Computed values

formula & system & theory & remark & apparent activation energy relative to the separated reactants [eV] & surface reaction barrier starting from the adsorbed state [eV] \\
\hline
a-SiO₂ with a surface OH coverage of 4.1 per nm² & reaction Ru(dmbd)(CO)3 → Ru(dmbd)(CO)2* + CO (Ru(dmbd)(CO)3 = tricarbonyl(2,3-dimethylbutadiene)ruthenium) at a full inhibitor layer of (dimethylamino)trimethylsilane (bound by SiMe3(NMe2) + H* → SiC3H9* + C2H7N; 2.8 per nm²), less one molecule per cell,, 1.45 nm² supercell & HSE06-D3(BJ)//r2SCAN+rVV10 & not checked against measurements; from a constrained structure, not a true saddle; one patch of a glass that a learned potential made; the constraint may raise the top; the slab has a lower form; the true top may be higher & 2.12 & 2.82 \\